Computed values

Crystal & Space group & Case & Method & Formation energy [eV per atom] & observed \\
\hline
Ag$_3$Au$_2$Sb & P4/mmm, no. 123 & - & r2SCAN+rVV10 & 0.05 & - \\
RuSi & P-6m2 & no spin & r2SCAN & -0.51 & RuSi (phase not stated): formation enthalpy = -15.9 kcal/mol, or -0.345 eV/atom (298 K) \\